HSE06+D3 run on SrCa2H6 [P-3m1] finished: calculated band gap = 1.18 eV
r2SCAN run on BaMnF6 [R-3m] finished: calculated band gap = 3.61 eV
r2SCAN+U run on Mg4VO5 [R-3m] finished: calculated band gap = 2.46 eV
r2SCAN run on ThH2S [Pmmn] finished: calculated band gap = 2.30 eV